First-principles data

Within DFT-r2SCAN, the (0001) surface of Ti3Al25 in R-3m is found to have a vacuum work function of 3.92 eV.
The (001) surface of NiCoTc2Th2Si4 in Ibam was studied in DFT-r2SCAN, where its vacuum work function equals 2.73 eV.
The (0001) surface of Hf3NaN4 in R-3m was studied in DFT-r2SCAN, where its vacuum work function equals 2.50 eV.
Within DFT-r2SCAN, the (010) surface of AlAg4Pd5 in Cmmm is found to have a vacuum work function of 4.33 eV.
Within DFT-r2SCAN, the (111) surface of CrB-type MnB is found to have a vacuum work function of 4.84 eV.
Within DFT (LDA), the (110) surface of Ni8P in Cmmm is found to have a vacuum work function of 5.03 eV.
Within DFT-PBEsol, the (211) surface of Ni2RbP4 in I4/mmm (spin polarization neglected) is found to have a vacuum work function of 3.97 eV.
Within DFT-r2SCAN, the (105) surface of Ni3ZrP3 in I4/mmm (spin polarization neglected) is found to have a vacuum work function of 4.84 eV.